Computed values

Within PBEsol, Y4GeBiSe2 in Imma (Imma order with 62% unlike pairs) is found to have an electronic DOS in a window of about ±0.4 eV centered on the Fermi energy of 0.275 states/eV per atom and an energy per atom referenced to the P2/m atomic arrangement of 17.09 meV/atom.
the molybdenum chromium ruthenium nitride Mo2CrRuN4 in P-3m1 (P-3m1 site ordering, fraction of unlike pairs = 9%) was studied in HSE06 (remark: doubtful: it includes the strain energy of another functional's geometry), where its E_f equals 0.11 eV atom⁻¹.
Within optB88-vdW, AlGa4NAs4 in R3m is found to have an electronic DOS in a window of about ±0.2 eV centered on the Fermi energy of 0.040 states/eV per atom.
Within PBEsol, the cesium lanthanum cadmium selenide CsLaCdSe3 in Cmcm is found to have a volume of 33.0 Å³/atom.
Within HSE06, the Mg-Pt-Pd-In compound Mg4Pt2PdIn in R-3m is found to have an E_f of -0.73 eV atom⁻¹.
Sc5Ga4 in C2/m was studied in r²SCAN, where its electronic DOS in a window of about ±0.2 eV centered on the Fermi energy equals 0.640 states/eV per atom, its G_VRH equals 22.22 GPa, its polycrystalline Young's modulus (Hill) equals 58.87 GPa, its Voigt-Reuss-Hill Poisson ratio ν_VRH equals 0.325, its polycrystalline longitudinal sound velocity equals 4.250 km/s and its polycrystalline transverse sound velocity equals 2.166 km/s.
the hafnium cobalt nickel silicide Hf3Co2Ni2Si5 in Pmm2 (under 8 GPa) was studied in PBEsol, where its electronic DOS in a window of about ±0.4 eV centered on the Fermi energy equals 0.582 states/eV per atom.
Within r²SCAN, the magnesium lanthanum nitride MgLa3N in Pmmm (biaxially strained by -1% in the (010) plane) is found to have a lattice parameter a of 3.669 Å, a cell length b of 5.203 Å, a c of 7.269 Å, a crystal density of 5.445 g/cm3, a mean NN distance of 2.773 Å and a shortest N–neighbor distance in the first coordination shell of 2.543 Å.
post-perovskite CaPtO3 was studied in r²SCAN, where its theoretical lowest direct band-gap energy E_dir equals 1.673 eV.
Within vdW-DF-cx, ZnInGaSe3Te in P1 (P1 order with 67% unlike pairs) (remark: doubtful: it includes the strain energy of another functional's geometry) is found to have an energy relative to the P1 ordering with 100% unlike pairs of 7.009 meV/atom.
MgCd2S2Se in I4mm was studied in PBEsol, where its E_f equals -0.79 eV atom⁻¹.
As measured, unstrained As (A7, R-3m) has a = 3.77, c = 10.57 Å (298 K). As measured, unstrained As (grey metallic (rhombohedral), R-3m) has a density of 5.72 g/cm³. Within r2SCAN+D3(BJ), gray As in R-3m (+1.2% biaxial strain in the (0001) plane) is found to have a lattice parameter a of 3.804 Å, a c of 10.36 Å, a crystal density of 5.751 g/cm3, a mean NN distance of 2.531 Å, a shortest As–neighbor distance in the first coordination shell of 2.531 Å and a largest As–ligand distance in the first coordination shell of 2.531 Å.
the Mn-Cu compound MnCu5 in Cmmm was studied in PBEsol, where its crystal density equals 8.797 g/cm3, its mean NN distance equals 2.537 Å, its lattice parameter a equals 3.623 Å, its cell length b equals 10.79 Å, its c equals 3.598 Å and its mean bond length between the Cu site and its 12 nearest neighbours equals 2.549 Å.
Cu2SnSiBr12 in P-1 was studied in r²SCAN, where its theoretical E_gap equals 0.00 eV.
C10H10Ru in Pnma was studied in optB88-vdW, where its electron band mass equals 1.37 mₑ.
the Ni-Pd compound Ni2Pd in P2/m was studied in MACE-MPA-0 (machine-learned potential), where its wavenumber of the lowest-lying optical phonon at the Brillouin zone centre (negative if imaginary) equals 73.01 cm^-1.